Calculated properties

- (11-26)-oriented CaCrTiP3O12 surface (R3c, no. 161): r2SCAN+U (remark: perhaps lowered by a distortion) specific surface energy 1.00 J m⁻²
- (0001)-oriented 1T-titanium ditelluride surface (P-3m1, no. 164): r2SCAN+D4 specific surface energy 0.15 J m⁻²
- (111)-oriented Cs4Te2Se3S surface (Pm, no. 6): r2SCAN+rVV10 specific surface energy 0.28 J m⁻²
- Gd2Sn2O7 (Fd-3m), (211) surface: r²SCAN (remark: may be polar) specific surface energy 1.91 J m⁻²
- (01-12)-oriented Ga3CoNa4O8 surface (R-3m, no. 166), spin-restricted: r2SCAN+rVV10 specific surface energy 1.00 J m⁻²
- (331)-oriented KCs2Sb surface (F-43m, no. 216): r2SCAN+rVV10 (remark: perhaps lowered by a distortion) specific surface energy 0.31 J m⁻²
- (111)-oriented Cr2MoNd3B12 surface (C2/m, no. 12): r²SCAN specific surface energy 2.43 J m⁻²
- (11-20)-oriented W2Se3S surface (P3m1, no. 156): r2SCAN+rVV10 specific surface energy 1.83 J m⁻²
- (100)-oriented ZnCdMg14O16 surface (P4/mmm, no. 123): r²SCAN specific surface energy 0.92 J m⁻²
- (321)-oriented In2Ru3Sb5 surface (I-43m, no. 217): r2SCAN+rVV10 specific surface energy 1.30 J m⁻²
- (131)-oriented SnInAg5 surface (C2/c, no. 15): r²SCAN specific surface energy 0.76 J m⁻²
- (112)-oriented W7N surface (I4/m, no. 87): r²SCAN specific surface energy 3.18 J m⁻²
- (100)-oriented Au6Pt2Pd19O30 surface (C2/m, no. 12): r²SCAN specific surface energy 0.12 J m⁻²
- (01-13)-oriented Sc3SiTe2 surface (P-3m1, no. 164): r²SCAN specific surface energy 0.68 J m⁻²
- (0001)-oriented Sc2TlPS2 surface (P-3m1, no. 164): r²SCAN specific surface energy 0.17 J m⁻²
- (210)-oriented In6CdSb4Se4 surface (F-43m, no. 216): r2SCAN+rVV10 (remark: perhaps lowered by a distortion) specific surface energy 0.51 J m⁻²
- (101)-oriented Mg12La surface (I4/mmm, no. 139), same facet, different termination: r²SCAN specific surface energy 0.83 J m⁻²
- (10-10)-oriented MoV2C3 surface (P-6m2, no. 187): r²SCAN specific surface energy 2.34 J m⁻²
- (111)-oriented PbAs2Te4 surface (C2/m, no. 12): r2SCAN+rVV10 specific surface energy 0.27 J m⁻²
- Cu2MgGeTe4 (I-42m), (112) surface: r2SCAN+rVV10 (remark: may be polar) specific surface energy 0.51 J m⁻²
- (331)-oriented SnAu2Th surface (Fm-3m, no. 225): r²SCAN (remark: perhaps lowered by a distortion) specific surface energy 0.91 J m⁻²
- (102)-oriented Al5Ga5Sb8As2 surface (P2, no. 3): r²SCAN specific surface energy 0.64 J m⁻²
- (110)-oriented GaHg2CuTe4 surface (I-4, no. 82): r2SCAN+rVV10 specific surface energy 0.41 J m⁻²
- germanium disulfide (GeS2) (I-42d, no. 122), (110) facet: r²SCAN specific surface energy 0.49 J m⁻²